DFT results

When c-CH2CH2CH2CH2CH on HfN(100) with mixed Hf/N termination is calculated with RPBE//rev-vdW-DF2 (remark: the same calculation in rev-vdW-DF2 missed its lab check; the program warned about an electronic state), the formation energy (reference species: CH4(g), H2(g)) is 4.58 eV. When cyclo[CH2CH2CH2CH2CH2CH]/MoSi2(10-11) (hexagonal, Si termination) is calculated with r²SCAN+rVV10//rev-vdW-DF2 (remark: the same calculation in rev-vdW-DF2 missed its lab check), the formation energy (reference species: CH4(g), H2(g)) is 3.99 eV. When the interstitial O2 molecule in InGaZnO4 (amorphous, 3 K/ps cooling) (at a void-edge site hosting molecular O2 (S = 1) at q = 0, neither O coordinated to a metal, E_F = E_C, O2 gas reference) is calculated with DD-PBE0 (remark: a learned potential made the glass; not checked against measurements, and a related check on crystals missed; without dispersion; one site in one model; includes a lasting rearrangement of the glass), the charged-state formation energy (q = -1) is 0.34 eV and the charged-state formation energy (q = -2) is -0.18 eV. When BH2(ads) on Cl-precovered Mo(110) with an Cl areal density of 8.9 × 10^14 cm⁻² (1.12 nm² surface supercell) is calculated with r²SCAN+rVV10//rev-vdW-DF2 (remark: the same calculation in rev-vdW-DF2 missed its lab check on clean surfaces; the layer rearranges into a higher form than its reference, and a lower one may exist), the formation energy (reference species: BH3(g), H2(g)) is -1.44 eV and the change in E_ads with respect to the pristine surface (positive = less strongly bound) is 1.22 eV. We ran rev-vdW-DF2 on adsorbed CHNH on Ni/Si-terminated NiSi(111) (remark: this method missed its lab check) and found that its formation energy (gas-phase references: CH4, NH3, H2) is 0.68 eV. When the acetylacetonato complex Ru(acac)(CO) adsorbed on the (10-11) face of ruthenium (acac: acetylacetonate) is calculated with rev-vdW-DF2 (remark: this method missed its lab check), the ΔE_f [Ru(s), CH4(g), H2O(g), H2(g) reference] is 4.56 eV. We ran HISS on V_O defect in amorphous In-Ga oxide, In/Ga = 1/2 (mean across sites, E_F at CBM, reservoir ½O2) (remark: a learned potential made the glass; not checked against measurements; some of its traps are shallow in r2SCAN, and may ionise in a larger cell) and found that its charged-state formation energy (q = 0) is 4.00 eV. When Ta(CH3O)3(NH2) on N-terminated ε-TaN(10-11) is calculated with rev-vdW-DF2 (remark: this method missed its lab check), the formation energy relative to Ta(s), CH4(g), H2O(g), NH3(g) and H2(g) is -3.55 eV. When V_O defect in the interface region of Al2O3 on Al0.25Ga0.75N(0001) (3.6 Å inside the a-Al2O3 layer, measured from interface 1 with the Ga-face (0001) of Al0.25Ga0.75N, site bonded to 3 Al atoms, with the Fermi level at the Al0.25Ga0.75N VBM and the O2 molecule as the chemical-potential reference) is calculated with DFT-r2SCAN (remark: one site in one model; not checked against measurements), the ΔH_f (q = 0) is 6.58 eV. We ran rev-vdW-DF2 on Cp adsorbed on Ir(211) (remark: this method missed its lab check) and found that its formation energy (reference species: CH4(g), H2(g)) is 3.14 eV. When interstitial H near the interface of monoclinic HfO2(001) on amorphous SiO2 (3.2 Å into the amorphous SiO2 from interface 2, bonded to 1 O at charge +1, bonded to 1 Si at charge -1, Fermi level at the VBM of monoclinic HfO2, against H2 molecules) is calculated with DFT-HSE06 (remark: one site in one model; not checked against measurements), the ΔH_f (q = 0) is 2.29 eV. We ran rev-vdW-DF2 on SiCl2SiCl3/Si-terminated CoSi2(111) with an Co precoverage of 2.7 nm⁻² (1.12 nm² surface supercell) (remark: this method missed its lab check on clean surfaces; an adsorbate has partly split) and found that its formation energy (gas-phase references: HCl, SiH4, H2) is -6.49 eV and its change in E_ads with respect to the pristine surface (positive = less strongly bound) is -1.27 eV. We ran r²SCAN+rVV10//rev-vdW-DF2 on SiHCl2 adsorbed on Si-terminated NiSi2(111) (remark: the same calculation in rev-vdW-DF2 missed its lab check) and found that its formation energy (gas-phase references: HCl, SiH4, H2) is -2.57 eV. When an Cu adatom on the (110) surface of fcc Cu (unreconstructed surface, larger 160-site supercell) is calculated with DFT-r2SCAN (remark: not checked against measurements), the E_form vs. bulk is 0.30 eV. We ran rev-vdW-DF2 on Mo(NH2)F5 bound to the (001) face of β-Mo2N terminated by both molybdenum and nitrogen (remark: this method missed its lab check) and found that its ΔE_f [Mo(s), HF(g), NH3(g), H2(g) reference] is -5.39 eV. When adsorbed CH2CHNH on Al/Ni-terminated NiAl(110) is calculated with rev-vdW-DF2 (remark: this method missed its lab check), the formation energy (gas-phase references: CH4, NH3, H2) is 2.07 eV. When oxygen interstitial in a-In2O3 (at a site where it rests at charge 0 as a peroxide ion, with O bonded to In at 2.20 Å, In at 2.49 Å, In at 2.58 Å, In at 2.65 Å, and O bonded to In at 2.21 Å, In at 2.27 Å, In at 2.31 Å, Fermi level at the conduction band minimum, against ½O2) is calculated with DFT-HSE06 (remark: a learned potential made the glass; not checked against measurements, and a related check on crystals missed; one site in one model), the charged-state formation energy (q = 0) is 0.89 eV and the charged-state formation energy (q = -2) is 0.81 eV. When adsorbed Ti(CH3NCH2) on N/Ti-terminated TiN(100) is calculated with optB88-vdW//rev-vdW-DF2 (remark: the same calculation in rev-vdW-DF2 missed its lab check), the ΔE_f [Ti(s), CH4(g), NH3(g), H2(g) reference] is 2.40 eV. We ran DFT-HSE06 on a-Ga-Zn-O (Ga:Zn = 1:5) containing an O_i defect (at a site where it rests at charge 0 as a peroxide ion, with O bonded to Zn at 1.97 Å, Zn at 2.26 Å, Zn at 2.31 Å, Zn at 2.35 Å, and O bonded to Zn at 2.01 Å, Zn at 2.16 Å, Fermi level at the conduction band minimum, against ½O2) (remark: a learned potential made the glass; not checked against measurements, and a related check on crystals missed; one site in one model) and found that its charged-state formation energy (q = 0) is 0.62 eV and its charged-state formation energy (q = -2) is -1.43 eV. When N(CH3)2(ads) on the mixed Si–Ti termination of C54-TiSi2(131) (unit cell edges a < b < c) is calculated with optB88-vdW//rev-vdW-DF2 (remark: the same calculation in rev-vdW-DF2 missed its lab check), the formation energy (gas-phase references: CH4, NH3, H2) is 0.57 eV. When adsorbed SiCl3 on Co/Si-terminated CoSi(100) is calculated with RPBE//rev-vdW-DF2 (remark: the same calculation in rev-vdW-DF2 missed its lab check), the formation energy (gas-phase references: HCl, SiH4, H2) is -2.67 eV. We ran rev-vdW-DF2 on CH3CHCHC surface species on an Al3Ti(110) slab with aluminum termination (remark: this method missed its lab check) and found that its formation energy (reference species: CH4(g), H2(g)) is 3.85 eV. We ran DFT-HSE06 on N on O's site in amorphous In-Ga-Zn oxide (In:Ga:Zn = 4:2:3) (at an O site originally bonded to Ga at 1.85 Å, In at 2.09 Å, In at 2.14 Å, Fermi level at the conduction band minimum, against ½N2 and ½O2) (remark: a learned potential made the glass; not checked against measurements, and a related check on crystals missed; a single hole may be bound too weakly; one site in one model) and found that its charged-state formation energy (q = 0) is 4.62 eV. We ran HSE06 (relaxed in HSE06) on a-In-Zn-O (In:Zn = 1:2) containing an F_i defect (at a site where it rests at charge -1 as a fluoride ion, with F bonded to In at 2.23 Å, Zn at 2.32 Å, In at 2.53 Å, In at 2.56 Å, Fermi level at the conduction band minimum, against ½F2) (remark: a learned potential made the glass; not checked against measurements; one site in one model) and found that its charged-state formation energy (q = -1) is -2.94 eV. When an H-occupied O vacancy in amorphous In-Zn oxide with In:Zn = 5:1 (mean over 3 sites with 4 In around the site, Fermi level at the conduction band minimum, against ½O2 and ½H2) is calculated with DFT-HSE06 (remark: a learned potential made the glass; not checked against measurements; some of its traps are shallow in r2SCAN, and may ionise in a larger cell), the charged-state formation energy (q = -1) is 4.27 eV. We ran rev-vdW-DF2 on BCl adsorbed on Rh(111) (remark: this method missed its lab check) and found that its formation energy (gas-phase references: BH3, HCl, H2) is -2.86 eV. When a-Ga-Zn-O (Ga:Zn = 1:2) containing an Cl_i defect (at a site where it rests at charge -1 as a chloride ion, with Cl bonded to Zn at 2.23 Å, Zn at 2.55 Å, Zn at 2.76 Å, Zn at 2.85 Å, Fermi level at the conduction band minimum, against ½Cl2) is calculated with DFT-HSE06 (remark: a learned potential made the glass; not checked against measurements; one site in one model), the charged-state formation energy (q = -1) is -0.45 eV. When interstitial Cl in amorphous In-Ga oxide (In:Ga = 3:1) (mean over sites, Fermi level at the conduction band minimum, against ½Cl2) is calculated with HISS (remark: a learned potential made the glass; not checked against measurements), the charged-state formation energy (q = -1) is -0.58 eV. We ran HISS on vacant O site near the boundary between non-crystalline SiO2 and non-crystalline InGaZnO4 (1.6 Å deep in a-SiO2 from interface 1, bonded to 2 Si and 1 Zn, for E_F at the valence band edge of a-InGaZnO4 and O2 molecules as the reservoir) (remark: one site in one model; not checked against measurements) and found that its ΔH_f (q = +2) is -1.42 eV and its ΔH_f (q = 0) is 6.16 eV. We ran DFT-HSE06 on Cl on O's site in amorphous In-Ga-Zn oxide (In:Ga:Zn = 1:1:4) (at an O site originally bonded to Zn at 1.91 Å, Zn at 1.92 Å, In at 2.08 Å, Fermi level at the conduction band minimum, against ½Cl2 and ½O2) (remark: a learned potential made the glass; not checked against measurements; one site in one model; includes a lasting rearrangement of the glass) and found that its charged-state formation energy (q = -1) is 2.11 eV. We ran HSE06 (relaxed in HSE06) on nitrogen incorporated in place of oxygen in an amorphous oxide of In, Ga and Zn in the atomic ratio 2:1:1 (mean across sites, E_F at CBM, reservoirs ½N2 and ½O2) (remark: a learned potential made the glass; not checked against measurements, and a related check on crystals missed) and found that its charged-state formation energy (q = +1) is 5.50 eV, its charged-state formation energy (q = 0) is 4.77 eV and its charged-state formation energy (q = -1) is 3.92 eV. We ran DFT-HSE06 on interstitial Cl in amorphous In-Zn oxide (In:Zn = 2:1) (at a site where it rests at charge -1 as a chloride ion, with Cl bonded to Zn at 2.41 Å, Zn at 2.56 Å, In at 2.70 Å, In at 2.72 Å, In at 2.97 Å, Fermi level at the conduction band minimum, against ½Cl2) (remark: a learned potential made the glass; not checked against measurements; one site in one model) and found that its charged-state formation energy (q = -1) is -0.12 eV.